Computed values

formula, space group, system, theory, remark, surface energy σ [J/m²]
Fe2PtPdNi2 intermetallic, No. 123, "(110)-oriented surface, film thickness 5.6 Å", HISS, doubtful: it includes the strain energy of another functional's geometry, 1.59
Pd3In intermetallic, No. 59, "(100)-oriented surface, film thickness 9.2 Å", r²SCAN+SOC, -, 1.30
tantalum vanadium gallium carbide TaV3Ga2C2, No. 156, "(11-20)-oriented surface, film thickness 5.9 Å", r²SCAN+D3(BJ)-ATM, doubtful: it includes the strain energy of another functional's geometry, 2.96
Fe4Ni intermetallic, No. 166, "(10-11)-oriented surface, film thickness 8.4 Å", DFT-PBEsol, -, 3.15
NbZnGa intermetallic, No. 129, "(100)-oriented surface, film thickness 3.7 Å", optB88-vdW, doubtful: it includes the strain energy of another functional's geometry, 1.87
CoNi2Al2, I4/mmm, "(001) surface, 14.4 Å film", DFT-r2SCAN, -, 2.48
vanadium zinc aluminum carbide V4ZnAlC2, No. 187, "(11-20)-oriented surface, film thickness 7.2 Å", DFT (LDA), doubtful: it includes the strain energy of another functional's geometry, 3.37
Mg2GeO4, Fddd, "(001) surface, 10.8 Å film", DFT-PBEsol, -, 1.08
Ag3Cu, P63/mmc, "(10-10) surface, 9.7 Å film", SG4, -, 1.12
LaSc5Al4 intermetallic, No. 123, "(101)-oriented surface, film thickness 13.2 Å", r²SCAN+SOC, doubtful: it includes the strain energy of another functional's geometry, 1.44
Au2Bi3 intermetallic, No. 194, "(0001)-oriented surface, film thickness 20.0 Å", r²SCAN+SOC, -, 0.41
Hf2RuAu6 intermetallic, No. 12, "(001)-oriented surface, film thickness 6.2 Å", DFT-r2SCAN, -, 1.56
lead cadmium telluride Pb2CdTe3, No. 164, "(11-20)-oriented surface, film thickness 11.1 Å", optB88-vdW, doubtful: it includes the strain energy of another functional's geometry, 0.46
C1 N2 Ti3, No. 63, "(110)-oriented surface, film thickness 8.0 Å", r²SCAN+rVV10, -, 2.54
VGa3 intermetallic, No. 139, "(100)-oriented surface, film thickness 3.7 Å", DFT (LDA), doubtful: it includes the strain energy of another functional's geometry, 1.88
LaPtAlSi2, I4mm, "(100) surface, 6.5 Å film", PET-OMAD-S (machine-learned potential), -, 1.04